## PbBi2O3(TeO3) (Cmc21)
r2SCAN results
largest squared coupling factor of the longitudinal thickness mode: 3.4 %
largest d_33 over all crystal orientations: 30.5 pC/N
maximum longitudinal piezoelectric constant e_33: 1.10 C/m²
largest thin-film transverse piezoelectric coefficient e31,f: 2.29 C/m²
piezoelectric voltage coefficient g_33 along the direction of its maximum: 67.0 mV m/N
maximum energy harvesting figure of merit e31,f²/ε: 12.4 GPa

## Li2SiO3 (No. 36)
r2SCAN+rVV10 results
largest squared coupling factor of the longitudinal thickness mode: 13.2 %
largest d_33 over all crystal orientations: 10.4 pC/N
maximum longitudinal piezoelectric constant e_33: 1.25 C/m²
largest thin-film transverse piezoelectric coefficient e31,f: 0.74 C/m²
piezoelectric voltage coefficient g_33 along the direction of its maximum: 131.2 mV m/N
maximum energy harvesting figure of merit e31,f²/ε: 7.5 GPa

## CaGeP2S6 (Pc)
r2SCAN+rVV10 results
largest squared coupling factor of the longitudinal thickness mode: 5.4 %
largest d_33 over all crystal orientations: 12.0 pC/N
maximum longitudinal piezoelectric constant e_33: 0.70 C/m²
largest thin-film transverse piezoelectric coefficient e31,f: 0.36 C/m²
piezoelectric voltage coefficient g_33 along the direction of its maximum: 95.6 mV m/N
maximum energy harvesting figure of merit e31,f²/ε: 1.1 GPa

## BaNdO4B (No. 187)
r2SCAN results
largest squared coupling factor of the longitudinal thickness mode: 9.5 %
largest d_33 over all crystal orientations: 29.2 pC/N
maximum longitudinal piezoelectric constant e_33: 2.31 C/m²
largest thin-film transverse piezoelectric coefficient e31,f: 3.47 C/m²
piezoelectric voltage coefficient g_33 along the direction of its maximum: 64.8 mV m/N
maximum energy harvesting figure of merit e31,f²/ε: 34.5 GPa

## w-BN
r2SCAN results
largest squared coupling factor of the longitudinal thickness mode: 2.1 %
largest d_33 over all crystal orientations: 1.2 pC/N
maximum longitudinal piezoelectric constant e_33: 1.21 C/m²
largest thin-film transverse piezoelectric coefficient e31,f: 0.73 C/m²
piezoelectric voltage coefficient g_33 along the direction of its maximum: 18.1 mV m/N
maximum energy harvesting figure of merit e31,f²/ε: 8.9 GPa

## beta-Li3PO4 (Pmn21)
r2SCAN results
largest squared coupling factor of the longitudinal thickness mode: 5.3 %
largest d_33 over all crystal orientations: 6.1 pC/N
maximum longitudinal piezoelectric constant e_33: 0.64 C/m²
largest thin-film transverse piezoelectric coefficient e31,f: 0.52 C/m²
piezoelectric voltage coefficient g_33 along the direction of its maximum: 108.0 mV m/N
maximum energy harvesting figure of merit e31,f²/ε: 5.1 GPa

## NbCs3F8 (No. 121)
r2SCAN results
largest squared coupling factor of the longitudinal thickness mode: 1.0 %
largest d_33 over all crystal orientations: 9.8 pC/N
maximum longitudinal piezoelectric constant e_33: 0.18 C/m²
largest thin-film transverse piezoelectric coefficient e31,f: 0.25 C/m²
piezoelectric voltage coefficient g_33 along the direction of its maximum: 130.5 mV m/N
maximum energy harvesting figure of merit e31,f²/ε: 0.8 GPa

## Pb2K2O3 (No. 199)
r2SCAN results
largest squared coupling factor of the longitudinal thickness mode: 0.0 %
largest d_33 over all crystal orientations: 0.5 pC/N
maximum longitudinal piezoelectric constant e_33: 0.02 C/m²
largest thin-film transverse piezoelectric coefficient e31,f: 0.02 C/m²
piezoelectric voltage coefficient g_33 along the direction of its maximum: 6.3 mV m/N
maximum energy harvesting figure of merit e31,f²/ε: 0.0 GPa

## Rb3NbO8 (No. 121)
r2SCAN results
largest squared coupling factor of the longitudinal thickness mode: 1.4 %
largest d_33 over all crystal orientations: 8.8 pC/N
maximum longitudinal piezoelectric constant e_33: 0.22 C/m²
largest thin-film transverse piezoelectric coefficient e31,f: 0.47 C/m²
piezoelectric voltage coefficient g_33 along the direction of its maximum: 119.7 mV m/N
maximum energy harvesting figure of merit e31,f²/ε: 2.4 GPa

## BaLi5F7 (No. 159)
r2SCAN results
largest squared coupling factor of the longitudinal thickness mode: 7.2 %
largest d_33 over all crystal orientations: 14.6 pC/N
maximum longitudinal piezoelectric constant e_33: 1.03 C/m²
largest thin-film transverse piezoelectric coefficient e31,f: 0.86 C/m²
piezoelectric voltage coefficient g_33 along the direction of its maximum: 118.7 mV m/N
maximum energy harvesting figure of merit e31,f²/ε: 6.6 GPa

## BeCN2 (No. 36)
r2SCAN results
largest squared coupling factor of the longitudinal thickness mode: 0.6 %
largest d_33 over all crystal orientations: 1.0 pC/N
maximum longitudinal piezoelectric constant e_33: 0.58 C/m²
piezoelectric voltage coefficient g_33 along the direction of its maximum: 10.8 mV m/N
hydrostatic piezoelectric coefficient d_h: 0.3 pC/N
max. piezoelectric shear coefficient d_shear: 2.6 pC/N

## Ti2Li2O5 (No. 37)
r2SCAN results
largest squared coupling factor of the longitudinal thickness mode: 1.5 %
largest d_33 over all crystal orientations: 6.2 pC/N
maximum longitudinal piezoelectric constant e_33: 0.28 C/m²
largest thin-film transverse piezoelectric coefficient e31,f: 0.39 C/m²
piezoelectric voltage coefficient g_33 along the direction of its maximum: 97.6 mV m/N
maximum energy harvesting figure of merit e31,f²/ε: 2.5 GPa

## Sr3CaSi2S8 (P1)
r2SCAN results
largest squared coupling factor of the longitudinal thickness mode: 13.8 %
largest d_33 over all crystal orientations: 25.2 pC/N
maximum longitudinal piezoelectric constant e_33: 1.17 C/m²
largest thin-film transverse piezoelectric coefficient e31,f: 0.53 C/m²
piezoelectric voltage coefficient g_33 along the direction of its maximum: 140.0 mV m/N
maximum energy harvesting figure of merit e31,f²/ε: 1.7 GPa

## Li2MgTiO4 (I-4)
r2SCAN results
largest squared coupling factor of the longitudinal thickness mode: 1.7 %
largest d_33 over all crystal orientations: 3.5 pC/N
maximum longitudinal piezoelectric constant e_33: 0.41 C/m²
largest thin-film transverse piezoelectric coefficient e31,f: 0.36 C/m²
piezoelectric voltage coefficient g_33 along the direction of its maximum: 57.7 mV m/N
maximum energy harvesting figure of merit e31,f²/ε: 2.2 GPa

## Li2CdSnS4 (I-42m)
r2SCAN results
largest squared coupling factor of the longitudinal thickness mode: 1.3 %
largest d_33 over all crystal orientations: 5.2 pC/N
maximum longitudinal piezoelectric constant e_33: 0.26 C/m²
piezoelectric voltage coefficient g_33 along the direction of its maximum: 74.0 mV m/N
hydrostatic piezoelectric coefficient d_h: 0.0 pC/N
max. piezoelectric shear coefficient d_shear: 10.3 pC/N

## CoSrNaH6 (No. 216)
r2SCAN results
largest squared coupling factor of the longitudinal thickness mode: 1.0 %
largest d_33 over all crystal orientations: 4.4 pC/N
maximum longitudinal piezoelectric constant e_33: 0.23 C/m²
largest thin-film transverse piezoelectric coefficient e31,f: 0.22 C/m²
piezoelectric voltage coefficient g_33 along the direction of its maximum: 61.0 mV m/N
maximum energy harvesting figure of merit e31,f²/ε: 0.7 GPa

## Li2SiS3 (No. 36)
r2SCAN results
largest squared coupling factor of the longitudinal thickness mode: 1.7 %
largest d_33 over all crystal orientations: 6.6 pC/N
maximum longitudinal piezoelectric constant e_33: 0.29 C/m²
largest thin-film transverse piezoelectric coefficient e31,f: 0.29 C/m²
piezoelectric voltage coefficient g_33 along the direction of its maximum: 94.8 mV m/N
maximum energy harvesting figure of merit e31,f²/ε: 1.3 GPa

## SrLi2SiO4 (No. 152)
r2SCAN results
largest squared coupling factor of the longitudinal thickness mode: 0.3 %
largest d_33 over all crystal orientations: 1.7 pC/N
maximum longitudinal piezoelectric constant e_33: 0.19 C/m²
largest thin-film transverse piezoelectric coefficient e31,f: 0.26 C/m²
piezoelectric voltage coefficient g_33 along the direction of its maximum: 24.0 mV m/N
maximum energy harvesting figure of merit e31,f²/ε: 1.0 GPa

## InCs3Ge3Cl12 (No. 160)
r2SCAN+rVV10 results
largest squared coupling factor of the longitudinal thickness mode: 19.8 %
largest d_33 over all crystal orientations: 29.5 pC/N
maximum longitudinal piezoelectric constant e_33: 0.86 C/m²
largest thin-film transverse piezoelectric coefficient e31,f: 0.38 C/m²
piezoelectric voltage coefficient g_33 along the direction of its maximum: 231.2 mV m/N
maximum energy harvesting figure of merit e31,f²/ε: 1.2 GPa

## La3AgSnS7 (P63)
r2SCAN results
largest squared coupling factor of the longitudinal thickness mode: 9.0 %
largest d_33 over all crystal orientations: 30.2 pC/N
maximum longitudinal piezoelectric constant e_33: 1.13 C/m²
largest thin-film transverse piezoelectric coefficient e31,f: 1.03 C/m²
piezoelectric voltage coefficient g_33 along the direction of its maximum: 146.9 mV m/N
maximum energy harvesting figure of merit e31,f²/ε: 6.0 GPa

## HgLi2SeI2 (No. 36)
r2SCAN+rVV10 results
largest squared coupling factor of the longitudinal thickness mode: 1.7 %
largest d_33 over all crystal orientations: 6.7 pC/N
maximum longitudinal piezoelectric constant e_33: 0.25 C/m²
largest thin-film transverse piezoelectric coefficient e31,f: 0.12 C/m²
piezoelectric voltage coefficient g_33 along the direction of its maximum: 71.6 mV m/N
maximum energy harvesting figure of merit e31,f²/ε: 0.2 GPa

## NbK2O3F (No. 107)
r2SCAN+rVV10 results
largest squared coupling factor of the longitudinal thickness mode: 4.8 %
largest d_33 over all crystal orientations: 13.2 pC/N
maximum longitudinal piezoelectric constant e_33: 0.57 C/m²
largest thin-film transverse piezoelectric coefficient e31,f: 0.63 C/m²
piezoelectric voltage coefficient g_33 along the direction of its maximum: 103.2 mV m/N
maximum energy harvesting figure of merit e31,f²/ε: 1.9 GPa

## NaCaLaN2 (P3m1)
r2SCAN+rVV10 results
largest squared coupling factor of the longitudinal thickness mode: 12.2 %
largest d_33 over all crystal orientations: 54.4 pC/N
maximum longitudinal piezoelectric constant e_33: 2.38 C/m²
largest thin-film transverse piezoelectric coefficient e31,f: 3.59 C/m²
piezoelectric voltage coefficient g_33 along the direction of its maximum: 104.6 mV m/N
maximum energy harvesting figure of merit e31,f²/ε: 25.5 GPa

## NaZnVO4 (I-4)
r2SCAN results
largest squared coupling factor of the longitudinal thickness mode: 1.8 %
largest d_33 over all crystal orientations: 8.3 pC/N
maximum longitudinal piezoelectric constant e_33: 0.28 C/m²
piezoelectric voltage coefficient g_33 along the direction of its maximum: 136.7 mV m/N
hydrostatic piezoelectric coefficient d_h: 0.0 pC/N
max. piezoelectric shear coefficient d_shear: 26.3 pC/N